DFT results

With r²SCAN, we obtain for Cu₂InBTe₂Se₂ [P1] a volume of 23.1 Å³/atom.
With GGA-PBEsol, we obtain for gamma-titanium aluminide a volume of 15.8 Å³/atom.
Calculations on BaGaSi [P6̄m2] with r²SCAN yield a volume of 26.7 Å³/atom.
With GGA-PBEsol, we obtain for TaTi₂Ru₃ [P4/mmm] a volume of 14.6 Å³/atom.
Calculations on TiTa₅ [P2/m] with EAM (force field) yield a volume of 18.0 Å³/atom.
Calculations on Sn₆STe₅ [P3̄m1] (P = 2 GPa) with r²SCAN yield a volume of 29.7 Å³/atom.
Calculations on Rb₂CdO₂ [I4/mmm] with HSE yield a volume of 25.1 Å³/atom.
With BEEF-vdW, we obtain for Hf₃SSe₃Te₂ [P3m1] a volume of 28.8 Å³/atom.
With GFN1-xTB (tight binding), we obtain for Ga₅P₃As₂ [I4̄m2] a volume of 23.0 Å³/atom.
With HISS, we obtain for MnZnGe [P4/nmm] (remark: not the ground state) a volume of 17.2 Å³/atom.
Calculations on BaAg₂Te₂ [I4/mmm] with r²SCAN yield a volume of 29.5 Å³/atom.
With r²SCAN+D3(BJ), we obtain for MgCaO₂ [R3̄m] (-2.4% biaxial strain parallel to (0001)) a volume of 10.9 Å³/atom.